## Ba3NF3(010) surface [P2_1/m], film thickness 4.0 Å
DFT-r2SCAN results
ionization energy: 2.26 eV

## Sn3TeSe8 [R-3m], 2D sheet, N = 2 layers
PBEsol+D3 results
ionization energy: 5.52 eV

## SnSeTe(010) surface [Pnma], film thickness 8.1 Å
DFT-r2SCAN results
ionization energy: 5.06 eV

## AlInAs2(11-20) surface [P3m1], film thickness 4.1 Å
DFT-HSE06 results
ionization energy: 5.98 eV

## AlVO3(100) surface [P2_1/m], film thickness 9.8 Å
DFT-HSE06 results
remark: not the ground state
ionization energy: 6.12 eV

## RaO(110) surface [Fm-3m], film thickness 4.0 Å
DFT-r2SCAN results
ionization energy: 3.01 eV

## LaCa2SbO6(001) surface [P2_1/c], film thickness 16.5 Å
HLE16 results
remark: doubtful: the cells may differ in a second way, such as a distortion that only some of them made, so their differences needn't come from the stated change
ionization energy: 5.65 eV

## HgCdMg2Te4(11-20) surface [P3m1], film thickness 9.2 Å
DFT-r2SCAN results
ionization energy: 5.69 eV

## Pb3Sn2Se2Te3 [C2/m], (100) surface, 12.8 Å film
MVS results
ionization energy: 4.40 eV

## SbBO3, 2D sheet
DFT-r2SCAN results
ionization energy: 6.16 eV

## Sn5S6Se4 [C2/m], 2D sheet, N = 2 layers
rVV10 results
ionization energy: 6.34 eV

## PdTi2S6 [P-1], 2D sheet, N = 3 layers
HSE06+D3 results
ionization energy: 6.20 eV

## K3VO4 [I-42m], (100) surface, 11.1 Å film
BLYP results
ionization energy: 3.97 eV

## PtRbO6I(11-20) surface [P312], film thickness 7.8 Å
DFT-PBEsol results
ionization energy: 6.10 eV

## Hg3BeS4(100) surface [I-42m], film thickness 14.0 Å
r²SCAN+D3(BJ) results
ionization energy: 6.53 eV

## AsP3, sheet
DFT (LDA) results
remark: doubtful
ionization energy: 5.93 eV

## TaZrN3(100) surface [Pnma], film thickness 11.4 Å
DFT-r2SCAN results
ionization energy: 5.67 eV

## HgP2(001) surface [P4_32_12], film thickness 19.6 Å
DFT-r2SCAN results
ionization energy: 4.93 eV

## AgCs5Br4(110) surface [I4/mmm], film thickness 3.6 Å
DFT-PBEsol results
ionization energy: 3.62 eV

## ZnCd4S4Te(11-20) surface [R3m], film thickness 8.3 Å
DFT-PBEsol results
ionization energy: 5.63 eV

## RaCoO6At [P312], (11-20) surface, 5.2 Å film
DFT-PBEsol results
ionization energy: 5.25 eV

## ZnMg3O4(100) surface [P4/nmm], film thickness 4.5 Å
PBEsol+D3(BJ) results
ionization energy: 3.77 eV

## CaHgO2 [P63/mmc], (11-20) surface, 8.9 Å film
SOGGA results
ionization energy: 4.57 eV

## TiBaO3(001) surface [C2/m], film thickness 12.1 Å
r²SCAN+D3(BJ)-ATM results
ionization energy: 6.34 eV